Calculated properties

With DFT-r2SCAN, we obtain for a Si vacancy with added 4 H near the interface of Si3N4 on Si(001) (1.2 Å into the Si from interface 1) (remark: one site in one model; includes a wider rearrangement of the stack; its rebonding leaves an atom further out short of a bond; not checked against measurements) a binding energy (positive if bound) relative to 4 separate atoms of interstitial H 8.5 Å into the Si (Fermi level at the VBM of Si) of 5.84 eV.